compound & symmetry & case & method & remark & result \\
\hline
TiAl2 & Cmmm & - & GGA-PBEsol & - & density of states within about 0.2 eV of the Fermi level 0.431 states/eV per atom; shear modulus (Hill average) 85.70 GPa; Young's modulus (Hill average) 205.9 GPa \\
TiIn & Pm-3m & - & AM05 & doubtful & density of states within about 0.2 eV of the Fermi level 1.507 states/eV per atom; largest spin moment on one atom 0.000 μB \\
AgAuCd₂Bi₂ & R3m & +0.5% biaxial strain in the (0001) plane & WC & - & density of states within about 0.2 eV of the Fermi level 0.360 states/eV per atom \\
Ga₂NP & R3m & - & rSCAN & - & density of states within about 0.2 eV of the Fermi level 0.059 states/eV per atom \\
ZrWSi₄ & F222 & on the lattice of TiWSi4 & GGA-PBEsol & - & density of states within about 0.2 eV of the Fermi level 0.290 states/eV per atom \\
Nb₃Mo₃PtAl & Pmm2 & -3% uniaxial strain along [100] & GGA-PBE & - & density of states within about 0.2 eV of the Fermi level 1.119 states/eV per atom \\
TiSi₃C₄ & Pm & at 3 GPa & GGA-PBEsol & - & density of states within about 0.2 eV of the Fermi level 0.288 states/eV per atom \\
HfVGeO₆ & P3m1 & at 10 GPa & GGA-PBEsol & - & density of states within about 0.2 eV of the Fermi level 0.505 states/eV per atom; spin polarisation near the Fermi level 100 %; largest spin moment on one atom 1.139 μB \\
VNb2N3 & Immm & - & GGA-PBE & - & density of states within about 0.2 eV of the Fermi level 0.590 states/eV per atom; spin polarisation near the Fermi level 27.01 %; largest spin moment on one atom 1.224 μB \\
AlAg & R-3m & - & LDA & - & density of states within about 0.2 eV of the Fermi level 0.339 states/eV per atom; mean Fermi velocity 9.344 10⁵ m/s \\
AuInSn₃ & Cc & -1% uniaxial strain along [001] & GGA-PBE & - & density of states within about 0.2 eV of the Fermi level 0.406 states/eV per atom; energy relative to the unstrained cell 0.433 meV/atom; uniaxial stress, positive in tension -0.482 GPa \\
hexagonal ε-NbN & - & started as P63/mmc (form 1) & MS2 & - & density of states within about 0.2 eV of the Fermi level 0.542 states/eV per atom \\
Ti₂PdNiSi₄ & Pm & +2.25% shear strain between [010] and [001] & rSCAN & doubtful & density of states within about 0.2 eV of the Fermi level 0.280 states/eV per atom \\
Na₂F₃ & R-3c & - & GGA-PBEsol & - & density of states within about 0.2 eV of the Fermi level 1.843 states/eV per atom \\
NbCo₂Pt & P4/mmm & on the lattice of NbCo2Ni & r²SCAN & - & density of states within about 0.2 eV of the Fermi level 0.282 states/eV per atom; mean Fermi velocity 4.224 10⁵ m/s; spin polarisation near the Fermi level -64.58 %; largest spin moment on one atom 0.645 μB \\
hcp Sn & P63/mmc & - & LAK & - & density of states within about 0.2 eV of the Fermi level 0.518 states/eV per atom; mean Fermi velocity 12.38 10⁵ m/s; energy relative to the diamond structure 445.2 meV/atom \\
BiSn & Fm-3m & +2% uniaxial strain along [110] & RPBE & doubtful: the k-mesh, or the interpolation on it, may be too coarse & density of states within about 0.2 eV of the Fermi level 0.653 states/eV per atom; mean Fermi velocity 12.12 10⁵ m/s \\
Ga2TeS & P4/mmm & at 4 GPa & GGA-PBEsol & - & density of states within about 0.2 eV of the Fermi level 0.299 states/eV per atom; mean Fermi velocity 9.822 10⁵ m/s \\
TaSi₃C₄ & Pm & - & AM05 & - & density of states within about 0.2 eV of the Fermi level 0.219 states/eV per atom \\
Sr₂IrPdO₆ & I4/m & on the lattice of Sr2IrNiO6 & GGA-PBE & - & density of states within about 0.2 eV of the Fermi level 0.464 states/eV per atom; spin polarisation near the Fermi level -47.93 %; largest spin moment on one atom 0.982 μB \\
MoCo₂Si₆ & P-3m1 & at 5 GPa & LDA (VWN) & - & density of states within about 0.2 eV of the Fermi level 0.364 states/eV per atom \\
NbSSe & R3m & -1.6% biaxial strain in the (0001) plane & r²SCAN & - & density of states within about 0.2 eV of the Fermi level 0.819 states/eV per atom; mean Fermi velocity 2.493 10⁵ m/s \\
Rh3Ge & Pm-3m & - & LDA & - & density of states within about 0.2 eV of the Fermi level 1.137 states/eV per atom; mean Fermi velocity 2.622 10⁵ m/s; shear modulus (Hill average) 74.04 GPa; Young's modulus (Hill average) 203.5 GPa; elastic constant C11 313.7 GPa; elastic constant C12 248.2 GPa \\
K₂BiNbO₆ & Pmm2 & - & GGA-PBEsol & - & density of states within about 0.2 eV of the Fermi level 0.256 states/eV per atom \\
Ta₃SiC₄ & P-43m & - & GGA-PBEsol & - & density of states within about 0.2 eV of the Fermi level 0.545 states/eV per atom \\
Ge₂Si₂C & R3m & - & optB86b-vdW & - & density of states within about 0.2 eV of the Fermi level 0.144 states/eV per atom \\
Pb₂HfRuO₆ & P4/mmm & at 5 GPa & GGA-PBE & - & density of states within about 0.2 eV of the Fermi level 0.324 states/eV per atom; spin polarisation near the Fermi level -9.90 % \\
Fe₅Pt₃Ni₂ & P4/mmm & at 10 GPa & TPSS & - & density of states within about 0.2 eV of the Fermi level 0.610 states/eV per atom; spin polarisation near the Fermi level -47.62 %; largest spin moment on one atom 2.889 μB \\
TaNb₃As₂P₂ & Cm & +2% biaxial strain in the (001) plane & revPBE & doubtful & density of states within about 0.2 eV of the Fermi level 0.166 states/eV per atom \\
Co₂NiSn & F-43m & - & r²SCAN & - & density of states within about 0.2 eV of the Fermi level 1.325 states/eV per atom; mean Fermi velocity 2.121 10⁵ m/s; spin polarisation near the Fermi level -74.51 %; largest spin moment on one atom 1.837 μB \\
MnFe₃ & P4/mmm & - & LDA & - & density of states within about 0.2 eV of the Fermi level 1.136 states/eV per atom; mean Fermi velocity 2.383 10⁵ m/s; spin polarisation near the Fermi level 38.76 %; largest spin moment on one atom 2.161 μB \\
PtMg2 & Fm-3m & - & optB88-vdW & - & density of states within about 0.2 eV of the Fermi level 0.290 states/eV per atom; mean Fermi velocity 9.712 10⁵ m/s \\